Calculated properties

Within RPBE on rescaled r2SCAN geometries (VASP), Ga solute atom at an Ag lattice site, coherent TB on (111), in cubic Ag (Fm-3m) (relative to its site in the bulk) (remark: not checked against measurements) is found to have a site energy ΔE in a hexagonal (ABA) stacking environment, 0.0 Å from the central plane of the planar defect of -0.015 eV and a relative energy of the site with local cubic stacking at a distance of 2.4 Å from the middle of the fault of 0.000 eV.

Within r2SCAN (VASP), As on C's site at the intrinsic stacking fault on (111) in C (Fd-3m) (charge 0, with its carrier, as in a heavily doped crystal, relative to its site in the bulk) (remark: not checked against measurements) is found to have a site energy ΔE in a hexagonal (ABA) stacking environment, 0.3 Å from the central plane of the planar defect of -0.253 eV, a site energy ΔE in a hexagonal (ABA) stacking environment, 1.8 Å from the central plane of the planar defect of -0.106 eV, a relative energy of the site with local cubic stacking at a distance of 2.3 Å from the middle of the fault of -0.007 eV, a relative energy of the site with local cubic stacking at a distance of 3.9 Å from the middle of the fault of 0.123 eV and a relative energy of the site with local cubic stacking at a distance of 10.1 Å from the middle of the fault of 0.002 eV.